DFT results

- amorphous In-Ga-Zn oxide (In:Ga:Zn = 5:1:6), O atom (bonded to 1 In and 3 Zn; 2.41 Å from the defect) at interstitial H (charge +1; as a hydroxyl; nearest metals Zn at 2.2 Å, Zn at 2.3 Å, Zn at 2.4 Å, In at 2.8 Å and In at 2.9 Å): r²SCAN (remark: not checked against measurements; a learned potential made the glass; without the cell's charged background, about 0.2 eV higher per unit of positive charge; with the core hole its sign may differ) O 1s XPS binding energy shift (initial-state approximation) referenced to the mean of all O sites in the defect-free film -0.10 eV, ΔE_B(O 1s, initial state) with respect to the same site in the defect-free cell 0.33 eV
- amorphous InGaZnO4 (cooled at 270 K/ps), O atom (bonded to 1 In, 1 Ga and 2 Zn; to 1 In, 1 Ga and 1 Zn without the defect; 2.94 Å from the defect) at interstitial H (charge -1; as H on metal; nearest metals Ga at 1.6 Å, Ga at 2.2 Å, In at 2.2 Å, Ga at 2.8 Å and Zn at 3.0 Å): r²SCAN (remark: not checked against measurements; a learned potential made the glass; usually not the lowest form at this charge; without the cell's charged background, about 0.2 eV higher per unit of positive charge; with the core hole its sign may differ) O 1s XPS binding energy shift (initial-state approximation) referenced to the mean of all O sites in the defect-free film 0.09 eV, ΔE_B(O 1s, initial state) with respect to the same site in the defect-free cell 0.17 eV
- amorphous In2O3, O atom (bonded to 4 In; 3.32 Å from the defect) at an O vacancy (charge 0; the missing O was bonded to 3 In; nearest metals In at 1.9 Å, In at 2.4 Å, In at 3.1 Å, In at 3.7 Å and In at 3.8 Å): r²SCAN (remark: not checked against measurements; a learned potential made the glass; the structure isn't a minimum in HSE06; it may ionize in a larger cell; includes a lasting rearrangement of the glass; with the core hole its sign may differ) O 1s XPS binding energy shift (initial-state approximation) referenced to the mean of all O sites in the defect-free film 0.65 eV, ΔE_B(O 1s, initial state) with respect to the same site in the defect-free cell -0.05 eV
- non-crystalline Ga-Zn oxide of metal composition Ga:Zn = 1:5, O atom (neighbours Zn at 1.90 Å (which has 4 O), Zn at 1.91 Å (4 O), Zn at 1.93 Å (4 O); 2.64 Å from the defect) at interstitial H (charge -1; as H on metal; nearest metals Zn at 1.6 Å, Zn at 1.7 Å, Zn at 2.2 Å, Zn at 2.8 Å and Zn at 3.2 Å): r²SCAN (remark: not checked against measurements; a learned potential made the glass; usually not the lowest form at this charge; includes a lasting rearrangement of the glass; without the cell's charged background, about 0.2 eV higher per unit of positive charge; with the core hole its sign may differ) O 1s XPS binding energy shift (initial-state approximation) referenced to the mean of all O sites in the defect-free film -0.68 eV, ΔE_B(O 1s, initial state) with respect to the same site in the defect-free cell -1.08 eV